{"formula": "K3Ag3As2", "sg": "R-3m", "xc": "an independent-particle absorption spectrum (r²SCAN, shifted to HSE06's gap)", "photon energy at α = 1 × 10⁴ cm⁻¹ [eV]": 1.73, "high-frequency dielectric constant ε∞ in the independent-particle approximation": 7.67, "spread of the absorption onset energy E_onset between polarisations [eV]": 0.79, "calculated absorption onset offset E_onset − Eg [eV]": 0.01}